DFT results

Formula  Symmetry  Functional  Theoretical Eg^dir [eV]
Be3 F4 O1  P2/m, monoclinic  HSE06  10.13